With r2SCAN+D3(BJ), we obtain for LiNbO3-type MgTiO₃ (R3c) a harmonic mean of the directional hole effective masses of 1.980 m_0. Calculations on Na₂N₃Br (P4/mbm) with DFT (r2SCAN) (remark: doubtful) yield a harmonic mean of the directional hole effective masses of 1.308 m_0.